DFT results

Formula	Symmetry	Case	Functional	Result
Zr6RuIn	No. 148	-	MACE-MPA-0 (machine-learned potential)	cell volume per atom 21.3 A^3/atom
CaPd3Si2	Imm2	Al substituting for Si (site 2 of 2), 1 in 12	DFT (PBEsol)	unit-cell parameter a 7.154 angstrom; b 9.779 angstrom; unit-cell edge length c 5.662 angstrom; doped-site bond distance d_avg, averaged over the 7 nearest neighbours 2.572 angstrom; change in cell volume per atom 0.305 %